Crystal	Symmetry	System	Functional	Result
Bi2Se2IBr	Pm	-	HSE06+D3(BJ)	highest Gamma-point phonon wavenumber of the calculated cell 186.8 cm-1; E_mix (ref. BiSeI and BiSeBr, both P21/m) 0.036 meV per atom
ordered CaZnSi0.25Ge0.75	Imm2	-	PET-OMat-S (machine-learned potential)	highest Gamma-point phonon wavenumber of the calculated cell 298.7 cm-1; E_mix (ref. CaZnSi and CaZnGe, both P63/mmc) 0.716 meV per atom
Ca2NiPtGa	Cm	-	PET-OMat-S (machine-learned potential)	highest Gamma-point phonon wavenumber of the calculated cell 223.9 cm-1; E_mix (ref. Ca2Ni2Ga and Ca2Pt2Ga, both Immm) -19.50 meV per atom
Ag2CdSiSe4	Pmn2_1	-	HSE06	highest Gamma-point phonon wavenumber of the calculated cell 430.6 cm-1
ordered Ba0.25Ca0.75O	Cmmm	-	HSE06	highest Gamma-point phonon wavenumber of the calculated cell 498.8 cm-1
NbVF6	I4/mmm	(001)-plane biaxial strain: +4.5%	MACE-MPA-0 (machine-learned potential)	highest Gamma-point phonon wavenumber of the calculated cell 520.4 cm-1; energy relative to the unstrained structure 37.79 meV per atom; mean biaxial stress (tension positive) 6.668 GPa
PbSnF4	Amm2	-	SevenNet-0 (machine-learned potential)	highest Gamma-point phonon wavenumber of the calculated cell 333.7 cm-1
YPdCu2	Fm-3m	-	PET-OMAD-S (machine-learned potential)	highest Gamma-point phonon wavenumber of the calculated cell 198.4 cm-1
LaScAu2Ga2	C2/m	-	PET-MAD-S 1.6 (machine-learned potential)	highest Gamma-point phonon wavenumber of the calculated cell 212.6 cm-1
Au2In7Sn	P1	-	PBEsol	highest Gamma-point phonon wavenumber of the calculated cell 143.3 cm-1
WTe2	P-6m2	-	r2SCAN+rVV10	highest Gamma-point phonon wavenumber of the calculated cell 246.0 cm-1
wurtzite BP	P63mc	-	r2SCAN+D3(BJ)	highest Gamma-point phonon wavenumber of the calculated cell 825.8 cm-1
Ag2SiTe3	Cm	-	PBEsol	highest Gamma-point phonon wavenumber of the calculated cell 358.9 cm-1
Ca2MgAg	Cmmm	-	PET-OMAD-S (machine-learned potential)	highest Gamma-point phonon wavenumber of the calculated cell 196.0 cm-1
ordered Cd0.25Hg0.75Te0.25Se0.75	Cm	-	LDA	highest Gamma-point phonon wavenumber of the calculated cell 190.9 cm-1; E_mix (ref. CdHg3Se4 and CdHg3Te4, both I-42m) 6.006 meV per atom
PbSn2ZnSeS3	Cm	-	r2SCAN	highest Gamma-point phonon wavenumber of the calculated cell 314.8 cm-1; E_mix (ref. PbSn2ZnS4 and PbSn2ZnSe4, both Cm) -0.175 meV per atom